Simulation summary

At the r2SCAN level, a Hg-on-In substitution (site 2 of 3) in Al1 In5 P6 (#25) (1-in-10 replacement) shows a unit-cell parameter a of 4.117 Å, a b-axis lattice constant of 12.40 Å, a c lattice constant of 5.799 Å, a mean dopant–neighbour distance over the 4 closest atoms of 2.546 Å and a ΔV_atom/V_atom of -0.243 %. At the r2SCAN level, a Co-on-Pt substitution (site 1 of 2) in Al16 Pt7 Ti6 (#225) (1-in-7 replacement) shows a unit-cell parameter a of 12.08 Å, a mean dopant–neighbour distance over the 8 closest atoms of 2.425 Å and a ΔV_atom/V_atom of -1.911 %. At the r2SCAN level, Ti substituting for Sc in Sc2Ir6B (Fm-3m) (1 in 8) shows a unit-cell parameter a of 7.996 Å, a mean dopant–neighbour distance over the 12 closest atoms of 2.789 Å and a ΔV_atom/V_atom of -0.559 %. At the r2SCAN level, a La-on-Y substitution in N2 Ta1 Y1 (#62) (1-in-8 replacement) shows a unit-cell parameter a of 5.683 Å, a b-axis lattice constant of 3.251 Å, a c lattice constant of 11.02 Å, a mean dopant–neighbour distance over the 7 closest atoms of 2.543 Å and a ΔV_atom/V_atom of 1.492 %. At the r2SCAN level, Nb2B3 (Cmcm) shows a unit-cell parameter a of 3.307 Å, a b-axis lattice constant of 19.50 Å and a c lattice constant of 3.126 Å. At the r2SCAN level, a Ca-on-Mg substitution (site 2 of 3) in ordered Mg0.625Zn0.375O (#10) (1-in-10 replacement) shows a unit-cell parameter a of 5.224 Å, a b-axis lattice constant of 3.025 Å, a c lattice constant of 10.00 Å, a mean dopant–neighbour distance over the 6 closest atoms of 2.237 Å and a ΔV_atom/V_atom of 2.917 %. At the HSE06 level, Sn1 Sr3 Te4 (#25) shows a unit-cell parameter a of 4.666 Å, a b-axis lattice constant of 13.29 Å, a c lattice constant of 4.724 Å, a mass per unit volume of 5.054 g/cm³, a ⟨dNN⟩ of 3.239 Å and a mean bond length at the Sr site for 6-fold coordination of 3.329 Å. At the HSE06 level, KAuC2 (P4/mmm) shows a unit-cell parameter a of 4.323 Å, a c lattice constant of 5.205 Å, a mass per unit volume of 4.440 g/cm³, a ⟨dNN⟩ of 1.893 Å and a shortest nearest-neighbor distance of 1.235 Å. According to r2SCAN, Lu substituting for Pd in L12 PdCu3 (Pm-3m) (1 in 8) has a unit-cell parameter a of 3.702 Å, a mean dopant–neighbour distance over the 12 closest atoms of 2.689 Å and a ΔV_atom/V_atom of 2.416 %. At the r2SCAN level, a Mo-on-Sn substitution in chalcopyrite CdSnAs2 (#122) (1-in-8 replacement) shows a unit-cell parameter a of 6.129 Å, a c lattice constant of 11.94 Å, a mean dopant–neighbour distance over the 4 closest atoms of 2.467 Å and a ΔV_atom/V_atom of -1.241 %. At the PBEsol level, a slab model of the (11-20) surface of As1 Pt1 Sr1 (thickness: approx. 11 Å, indexing: ordered cell) shows a unit-cell parameter a of 4.419 Å, a b-axis lattice constant of 7.363 Å, a ⟨dNN⟩ of 2.656 Å and a thickness between the outermost atoms of 8.958 Å. At the r2SCAN level, a Ge-on-Al substitution (site 1 of 3) in Al6 Ni3 Pt1 Ru2 (#123) (4.17% Ge-doped) shows a unit-cell parameter a of 3.012 Å, a c lattice constant of 16.93 Å, a mean dopant–neighbour distance over the 14 closest atoms of 2.740 Å and a ΔV_atom/V_atom of 0.302 %.